Calculated properties

According to optB88-vdW, Al_Pb in CdPbSTe [No. 160] (sublattice concentration 1/7) has a calculated largest gap near EF of 0.738 eV and a calculated E_LUMO − E_HOMO of 0.000 eV. According to RPBE, the (110) surface of Zr2CN [P4/mmm] (11.6 Å film) has a work function of 2.71 eV. At the LAK level, neutral Ge_i in trigonal Ge2Bi2Te5 (36-atom simulation cell, with respect to the elemental phases) (remark: doubtful: it includes the strain energy of another functional's geometry) shows an E_form of 2.79 eV. According to DFT-LDA, a neutral Cu interstitial in Ge2Sc2Te5 [P-3m1] (36-atom cell, from the pure elements) (remark: doubtful: it includes the strain energy of another functional's geometry) has an E_form of 0.89 eV. According to DFT (PBEsol), neutral Li_i in Mg3Zn2O5 [No. 166] (40-atom simulation cell) has a maximum displacement of a host atom from its unrelaxed position of 0.328 Å. According to rSCAN, Ca2HfRuO6 [I4/m] has a total magnetic moment per atom of 0.20 μ_B/atom. According to PBE+D3, neutral N_i in hexagonal close-packed Mg (36-atom simulation cell) has a D(E) averaged from about 0.4 eV below to about 0.4 eV above EF of 0.328 states/eV per atom. At the DFT (PBEsol) level, the PtTe (10-11) surface [No. 166] (thickness t = 6.8 Å) shows a work function of 4.36 eV.